Simulation summary

* RhIr2Mg6 [#164]: PBEsol room-temperature resistivity 9.8 μΩ cm
* Si2CGe [#186]: r2SCAN room-temperature resistivity 57.4 μΩ cm
* Pd6MgY [#123], on the lattice of CaMgPd6: r2SCAN room-temperature resistivity 18.2 μΩ cm
* Ni2SnSb [P-6m2]: PBEsol room-temperature resistivity 7.6 μΩ cm
* NiTaSi [#189], on the lattice of ZrNiSi: PBEsol (remark: doubtful) room-temperature resistivity 212.1 μΩ cm
* PdCu2Mg6 [#164]: PBEsol room-temperature resistivity 6.3 μΩ cm
* HfGe2 [#70]: PBEsol room-temperature resistivity 13.5 μΩ cm [measured: HfGe2 (Cmcm): resistivity 58.7 μΩ cm]
* TiNb2MoN4 [Pmm2]: r2SCAN room-temperature resistivity 29.6 μΩ cm